Within HSE06 on r2SCAN geometries, an O atom (bonded to 1 Ga and 1 Zn; to 1 In, 1 Ga and 1 Zn without the defect; 1.48 Å from the defect) at interstitial H (charge +1; as a hydroxyl; nearest metals Zn at 2.5 Å, In at 2.6 Å, Ga at 2.6 Å, Zn at 2.6 Å and Zn at 2.8 Å) in a-InGaZnO4 (low density, 4.75 g/cc) (remark: such values missed their lab check; a learned potential made the glass; includes a lasting rearrangement of the glass) is found to have a NQCC C_Q for ¹⁷O of -4.75 MHz.